amorphous InGaZnO4 of low density (5.24 g/cm³), Zn atom (bonded to 4 O; 3.42 Å from the defect) at an O vacancy (charge +2; the missing O was bonded to 2 Ga and 1 Zn; nearest metals Ga at 2.3 Å, Ga at 2.8 Å, Zn at 3.4 Å and In at 4.0 Å)
functional: HSE06 on r²SCAN geometries
remark: such values missed their lab check; a learned potential made the glass
quadrupole coupling C_Q of ⁶⁷Zn: 24.7 MHz